Calculations on IrSn2 on AlN(0001) with DFT (r2SCAN) yield an interface energy of 2.21 J/m².

With r²SCAN+rVV10 with HSE06 band edges, we obtain for Ga(010) on Y2O3(110) an electron barrier of 1.79 eV.

Calculations on YNi3 on top of c-BN(001) with r²SCAN with HSE06 band edges (remark: this method failed its lab check) yield an electron barrier of 2.88 eV and a hole barrier of 2.90 eV.

Calculations on the crystalline ZrAlC2/a-ZrO2 interface, with 7 O/nm² at the interface with r²SCAN with HSE06 band edges (remark: a learned potential made the glass; doubtful) yield a hole barrier of 3.427 eV.

Calculations on rhombohedral Fe2O3(10-11) with a cubic LaPb3(100) overlayer with r²SCAN+rVV10 (remark: this method failed a lab check: work of separation) yield a work of separation of 1.87 J/m².

Calculations on C2/c Cu6Sn5(100) on Fm-3m ZrO2(110) with r²SCAN+rVV10 yield a shortest distance across of 2.11 Å and an interface dipole of 1.65 eV.

With DFT (r2SCAN), we obtain for substitutional Si on the Ga site at the HfN(111)/GaN(0001) interface (0.71 × 10¹⁴ atoms per square centimeter) (remark: an idealized interface; this method failed its lab check on Si and Ge) a shift of the electron barrier (doped less clean) of -0.08 eV.

Calculations on an a-Sm0.6Hf0.4O1.7/4H-SiC stack with r²SCAN with hybrid band edges (remark: a learned potential made the glass; 4f levels left out) yield a hole barrier of 2.27 eV.

With dielectric-dependent PBE0, we obtain for an a-Y0.6Ti0.4O1.7/1L-MoS2 stack (remark: a learned potential made the glass; this method failed its lab check) a calculated insulator gap of 5.472 eV.

Calculations on Fm-3m Au(110) on F-43m SiGe(110) with r²SCAN+rVV10 with HSE06 band edges (remark: this method failed a lab check: a barrier's change between two metals on one substrate) yield an electron barrier of 0.76 eV and a hole barrier of 0.25 eV.

With r²SCAN with HSE06 band edges, we obtain for TiN on top of GaSb(001) (remark: this method failed a lab check: a barrier's change between two contacts on one III–V crystal; this method failed a lab check: a barrier's change between two nitrides or other such compounds on Si or Ge) an electron barrier of 0.38 eV and a hole barrier of 0.16 eV.

Calculations on rhombohedral CaPtF6(01-12) with a cubic GaAs(110) overlayer with r²SCAN+rVV10 yield a work of separation of 0.46 J/m², a shortest distance across of 2.07 Å and an interface dipole of 0.02 eV.

With r²SCAN+rVV10 with HSE06 band edges, we obtain for a bilayer with HfSeS on top of MoxW1−xS2 (x = 0.75) an electron barrier from the lower sheet into the upper of -0.620 eV.

Calculations on CaGe on β-Ga2O3(010) with DFT (r2SCAN) yield an interface energy of -0.43 J/m².

Calculations on P-4m2 InGaP2(112) [zincblende (110)] on P-4m2 AlInAs2(100) [zincblende (110)], fit 4 with hybrid DFT (HSE06) (remark: not checked against measurements) yield a valence offset (film less substrate) of -0.30 eV and a conduction offset (film less substrate) of 0.08 eV.

Calculations on F-43m BN(110) on R-3c Ba3W2O9(01-12) with r²SCAN+rVV10 yield a work of separation of 0.88 J/m², a shortest distance across of 1.52 Å and an interface dipole of 1.72 eV.